Simulation summary

r2SCAN gives monoclinic Ba8In6O17 [C2/m] a shear modulus of 37 GPa and a Young's modulus of 97 GPa. r2SCAN predicts that triclinic Zr4Sb2O13 [P1] has a magnetic moment of 0.00 μB/atom. r2SCAN+rVV10 gives tetragonal TbInZrS5 [P4/nmm] (remark: 4f levels left out) a theoretical band gap of 0.00 eV. r2SCAN predicts that tetragonal LaMn2Ge2H(116) [I4mm] has a surface energy of 0.94 J/m2.